First-principles data

formula, case, method, remark, result
CH3CH2I* → CH3CHI* + H* on Mo(110) precovered with 10.7 F/nm², cell cross-section 1.12 nm^2, rev-vdW-DF2, "this method missed its lab check on clean surfaces' barriers; the layer rearranges into a higher form than its reference, and a lower one may exist; an adsorbed state may be short-lived; the layer has a lower arrangement that the search missed", activation energy of the reverse reaction from the separately adsorbed products 1.11 eV
MgO, "oxygen-site vacancy (VO), net spin moment: 1 μB for charge +1, 0 μB for charge 0", r²SCAN + one-dimensional multiphonon theory with HSE06 coupling, "other routes probably dominate; such values missed their lab check badly, and real capture can be far faster", "direct non-radiative multiphonon capture cross-section for electrons at room temperature, defect initially in charge state +1 1.7e-16 cm²; direct multiphonon hole capture cross-section at room temperature, charge state 0 1.3e-24 cm²"